| Compound | Symmetry | Theory | Remark | Result |
|---|---|---|---|---|
| tetragonal MoWBa$_{2}$O$_{8}$ | I-4, #82 | vdW-DF-cx+U | doubtful | hole mass (harmonic mean over directions) 3.042 m_e |
| Ti2BaCaO6 | Amm2 | r2SCAN | doubtful | hole mass (harmonic mean over directions) 1.319 m_e |
| hexagonal NaIBr$_{2}$ | P6$_{3}$/mmc, #194 | PBEsol | - | hole mass (harmonic mean over directions) 1.473 m_e; elastic constant C11 11.83 GPa; elastic constant C12 7.11 GPa; elastic constant C13 12.69 GPa; elastic constant C33 52.16 GPa |
| triclinic ordered Hf$_{0.25}$Ti$_{0.75}$Se$_{2}$ | P1, #1 | MS0 | - | hole mass (harmonic mean over directions) 0.361 m_e; energy of mixing from HfSe2 and TiSe2 in the P21/c structure 7.535 meV/atom |